Ru(PF3) adsorbed on Ru/Si-terminated CsCl-type RuSi(110) precovered with 6.2 P per nm², 0.97 nm² cell; rev-vdW-DF2 (remark: this method missed its lab check on clean surfaces); formation energy w.r.t. Ru(s) + HF(g) + PH₃(g) + H₂(g) -2.30 eV; shift in adsorption energy vs. the clean surface (positive if weaker) -1.09 eV
Ta(CH₂)(CH₃) adsorbed on the nitrogen-terminated (10-11) face of epsilon-phase TaN; optB88-vdW//rev-vdW-DF2 (remark: the same calculation in rev-vdW-DF2 missed its lab check; some starts fell apart, so it may be short-lived); formation energy relative to Ta(s), CH₄(g) and H₂(g) 0.62 eV
Ni(iPr-dad) adsorbed on Al-terminated NiAl(100), iPr-dad: 1,4-diisopropyl-1,4-diazabutadiene; rev-vdW-DF2 (remark: this method missed its lab check); formation energy w.r.t. Ni(s) + CH₄(g) + NH₃(g) + H₂(g) 4.29 eV
adsorbed Pt(cyclo-C(CH₂)CHCHCHCH) on the (111) facet of platinum; r2SCAN+rVV10//rev-vdW-DF2 (remark: the same calculation in rev-vdW-DF2 missed its lab check; an adsorbate's ring lies on the surface, and has nearly left its metal); formation energy relative to Pt(s), CH₄(g) and H₂(g) 6.19 eV